Simulation summary

With MACE-MPA-0+D3(BJ) (machine-learned potential), we obtain for Au₃NbSeTe₃ in R3m an elastic constant C44 of 15.90 GPa, a polycrystalline Poisson's ratio ν (Hill average) of 0.300, a polycrystalline longitudinal elastic wave velocity v_l of 2.435 km s⁻¹, a transverse acoustic velocity v_T in polycrystalline form of 1.302 km s⁻¹ and a θ_D from the mean sound velocity of 143.7 K.
With PET-OMat-S (machine-learned potential), we obtain for HfMnRhRu in P-42m an elastic constant C44 of 89.72 GPa, a polycrystalline Poisson's ratio ν (Hill average) of 0.306, a polycrystalline longitudinal elastic wave velocity v_l of 4.953 km s⁻¹, a transverse acoustic velocity v_T in polycrystalline form of 2.621 km s⁻¹ and a θ_D from the mean sound velocity of 349.6 K.
With r2SCAN, we obtain for Sr₃PbO₄ in Pm-3m an elastic constant C44 of 48.15 GPa, a polycrystalline Poisson's ratio ν (Hill average) of 0.261, a polycrystalline longitudinal elastic wave velocity v_l of 5.140 km s⁻¹, a transverse acoustic velocity v_T in polycrystalline form of 2.924 km s⁻¹ and a θ_D from the mean sound velocity of 373.9 K.
With vdW-DF-cx, we obtain for Heusler AuAgZn₂ an elastic constant C44 of 86.87 GPa and a polycrystalline Poisson's ratio ν (Hill average) of 0.381.
With SevenNet-l3i5 (machine-learned potential), we obtain for Fe₄IrIn₅ in P4/mmm (remark: doubtful: it relaxed to a cell whose proportions differ from the given one's by over 8%) an elastic constant C44 of 51.98 GPa and a polycrystalline Poisson's ratio ν (Hill average) of 0.426.
Calculations on Ru3AlCo3 in R3m with PET-OMat-S (machine-learned potential) (remark: not the ground state) yield an elastic constant C44 of 90.23 GPa, a polycrystalline Poisson's ratio ν (Hill average) of 0.280, a polycrystalline longitudinal elastic wave velocity v_l of 6.062 km s⁻¹, a transverse acoustic velocity v_T in polycrystalline form of 3.351 km s⁻¹ and a θ_D from the mean sound velocity of 475.4 K.
With PET-OMat-S (machine-learned potential), we obtain for Hg5ZnSe5Te in P3 an elastic constant C44 of 12.67 GPa, a polycrystalline Poisson's ratio ν (Hill average) of 0.345, a polycrystalline longitudinal elastic wave velocity v_l of 2.894 km s⁻¹, a transverse acoustic velocity v_T in polycrystalline form of 1.408 km s⁻¹ and a θ_D from the mean sound velocity of 150.8 K.
With SevenNet-l3i5 (machine-learned potential), we obtain for UMo₄C₄ in I4/m an elastic constant C44 of 68.24 GPa, a polycrystalline Poisson's ratio ν (Hill average) of 0.357, a polycrystalline longitudinal elastic wave velocity v_l of 5.453 km s⁻¹, a transverse acoustic velocity v_T in polycrystalline form of 2.569 km s⁻¹ and a θ_D from the mean sound velocity of 373.8 K.
With MACE-MPA-0 (machine-learned potential), we obtain for CaCu₂Al in R-3m an elastic constant C44 of 17.73 GPa, a polycrystalline Poisson's ratio ν (Hill average) of 0.238, a polycrystalline longitudinal elastic wave velocity v_l of 4.675 km s⁻¹, a transverse acoustic velocity v_T in polycrystalline form of 2.740 km s⁻¹ and a θ_D from the mean sound velocity of 335.4 K.
Calculations on Ti₃In in P4/mmm with HSE06 (remark: doubtful: the cell is unstable against strain in DFT) yield an elastic constant C44 of 114.2 GPa, a polycrystalline Poisson's ratio ν (Hill average) of 0.293, a polycrystalline longitudinal elastic wave velocity v_l of 5.736 km s⁻¹, a transverse acoustic velocity v_T in polycrystalline form of 3.102 km s⁻¹ and a θ_D from the mean sound velocity of 393.1 K.
With MACE-MPA-0 (machine-learned potential), we obtain for VSi₄C₅ in R3m an elastic constant C44 of 84.32 GPa, a polycrystalline Poisson's ratio ν (Hill average) of 0.264, a polycrystalline longitudinal elastic wave velocity v_l of 10.09 km s⁻¹, a transverse acoustic velocity v_T in polycrystalline form of 5.710 km s⁻¹ and a θ_D from the mean sound velocity of 855.8 K.
Calculations on Mo₃Co₂Cu₃ in P-62m with MACE-MPA-0 (machine-learned potential) yield an elastic constant C44 of 57.20 GPa, a polycrystalline Poisson's ratio ν (Hill average) of 0.364, a polycrystalline longitudinal elastic wave velocity v_l of 5.009 km s⁻¹, a transverse acoustic velocity v_T in polycrystalline form of 2.317 km s⁻¹ and a θ_D from the mean sound velocity of 328.5 K.